Calculations on an ordered monolayer of the thiol C10H5F17S (R-SH → RS* + ½ H2, R = 1H,1H,2H,2H-perfluorodecyl) on adsorbate-free Cu(111) surface (2.6 molecules per nm², 1 per cell) with rev-vdW-DF2 (remark: not checked against measurements) yield a work function of the uncoated surface of 5.08 eV.
Calculations on the reaction MoCl5 → MoCl4* + Cl* at a full inhibitor layer of butyl(dimethylamino)dimethylsilane (bound by SiMe2(nBu)(NMe2) + H* → SiC6H15* + C2H7N; 2.7 per nm²), less one molecule per cell, on amorphous Al2O3 surface with an OH density of 7.2 nm⁻² (1.11 nm² cell, gas at 10 Pa) with transition-state theory on r²SCAN+rVV10 (remark: not checked against measurements; an unconfirmed saddle; one patch of a glass that a learned potential made; the reference layer relaxed to a lower form; the slab has a lower form; with estimated vibrations) yield a log10 of the prefactor of the reaction from the adsorbed state in s⁻¹ (400 °C) of 12.3 and a log10 of the rate constant of the reaction from the adsorbed state in s⁻¹ (400 °C) of 2.8.
Calculations on the gas-phase dissociative ionization e⁻ + InMe(dmae) → In(dmae)⁺ + CH3 + 2 e⁻ (dmae: 2-dimethylaminoethoxo) with PBE0-D3(BJ)//ωB97X-D3(BJ) (remark: not checked against measurements) yield a thermochemical threshold energy at 0 K of 8.25 eV.
With r2SCAN meta-GGA, we obtain for SiGe (F-43m) with Bi replacing 3.12% of the Si atoms (7.3×10²⁰ cm⁻³) (ordered alloy, periodic array of neutral dopants, at the undoped r2SCAN lattice, no spin-orbit coupling) (remark: not checked against measurements) a calculated band gap of the undoped host of 0.774 eV.
Calculations on wurtzite AlN alloyed with Be at 2.08% of the metal sites and O at 2.08% of the non-metal sites (stress-free, one quasi-random Al47BeN47O cell) with DFT (PBEsol) (remark: the same calculation in r2SCAN+rVV10 missed its lab check) yield an optical permittivity perpendicular to c of 4.51 and an optical permittivity along c of 4.73.
Calculations on the substitution step from [Ge(OH)5]⁻ to [Ge(C2H4NO2)(OH)4]⁻ in water (C2H5NO2 consumed, H2O released) (ligand, in any protonation state: glycinate) with ωB97M-V/SMD//B3LYP-D4 with no outer waters (remark: not checked against measurements, and ωB97M-V/SMD's mean absolute error on binding constants is 8.1 log units) yield a log10 of the equilibrium constant at 25 °C of 4.2 and a standard Gibbs energy of reaction at 25 °C of -24.0 kJ/mol.
With ωB97M-V//ωB97X-D3(BJ), we obtain for the gas-phase dissociative ionization e⁻ + AlMe(OAc) → AlMe⁺ + OAc + 2 e⁻ (remark: not checked against measurements) a thermochemical threshold energy at 0 K of 11.83 eV.
Calculations on the gas-phase reaction SiH2Br2 → SiH2Br + Br with PBE0-D3(BJ) yield a Si-Br distance to the leaving ligand in the reactant of 2.205 Å, a total Wiberg-Mayer bond order to the leaving ligand of 0.95, a relaxed force constant of the bond that breaks of 237 N/m, a Bader charge on the leaving ligand in the reactant of -0.70 e and an electronic dissociation energy to unrelaxed fragments of 396 kJ/mol.
Calculations on gaseous RhI(CO)2 (name: dicarbonyliodorhodium) with B2GP-PLYP-D3(BJ)//ωB97X-D3(BJ) (remark: not checked against measurements) yield a vertical ionization energy of 8.89 eV, an adiabatic ionization energy of 9.04 eV and an adiabatic electron affinity of 2.55 eV.
With HSE06 ΔSCF on r²SCAN+rVV10 geometries, we obtain for a surface Si atom (bonded to 3 Ge, and to C of the adsorbate; 0.4 Å below the adsorbate-free surface's top heavy atom) beside reacted AlMe3 (split into C2H6Al (on Ge and Si) and CH3 (on Si)) on clean Si0.5Ge0.5(100)-p(2×2) with buckled dimers (coverage 0.82 per nm²) (remark: its lab check passed, but had no case like this; one random arrangement of the alloy; other products may be lower) a core-level Si 2p3/2 binding energy (from the vacuum level of the adsorbate-free surface, calibrated to one measured line) of 104.37 eV and a core-level Si 2p3/2 binding-energy shift (relative to the substrate's own line) of 0.14 eV.
Calculations on Ir substituting for one Cu atom at a depth of 3.5 Å in Al-terminated θ-CuAl2(001) with rev-vdW-DF2 yield a height of Ir above the clean surface's top atoms of -3.40 Å, a displacement of Ir from the lattice site of 0.06 Å, a distance from Ir to the nearest Al of 2.55 Å, a distance from Ir to the nearest Cu of 2.55 Å, a Bader charge of Ir of -3.88 e and a largest displacement of a host atom of 0.23 Å.
With r²SCAN+rVV10//rev-vdW-DF2, we obtain for the reaction of adsorbed Al(CH3CH(CH2)CH3)3 with adsorbed ScI3 to give adsorbed Al(CH3CH(CH2)CH3)3I and ScI2 on the Al/Sc-terminated (111) surface of Al3Sc (remark: the same calculation in rev-vdW-DF2 missed its lab check; no saddle, and the path may rise further; the top lies below the separated reactants or products) an energy of the proposed path's top above the separately adsorbed reactants of 0.88 eV.